We ran DFT-r2SCAN on GeNb3Ni3Si2Sn (Pm) and found that its mean distance from the Ni site to its first shell of neighbours is 2.417 Å.